cubic Si (No. 227), under [100] uniaxial tensile stress by r2SCAN (remark: on a k-mesh that may miss the band edges) -> theoretical band gap (at 0% tensile strain) 0.80 eV, theoretical band gap (at 1% tensile strain) 0.73 eV, theoretical band gap (at 2.5% tensile strain) 0.64 eV, theoretical band gap (at 5% tensile strain) 0.49 eV, theoretical band gap (at 7.5% tensile strain) 0.35 eV, theoretical band gap (at 10% tensile strain) 0.21 eV